Computed values

Crystal	Case	Functional	Remark	Result
gaseous InH(OH)2⁻	doublet, anion of: hydridodihydroxoindium	ωB97X-D3(BJ)	-	lowest net Hirshfeld spin on a coordinated OH group 0.07; highest Hirshfeld fragment spin population among the hydroxido ligands 0.08
h-BN	point defect Fe_i, using elemental reference phases for the atomic chemical potentials	HSE06	a lower state may be missing; a hybrid suits this metal reservoir poorly; not checked against measurements	defect formation enthalpy with the Fermi energy at midgap 3.09 eV; stable charge state q at midgap EF 1 e; charge-state +2 formation energy (EF at the VB maximum) -0.60 eV; charge-state +1 formation energy (EF at the VB maximum) 0.33 eV; charge-state 0 formation energy (EF at the VB maximum) 3.70 eV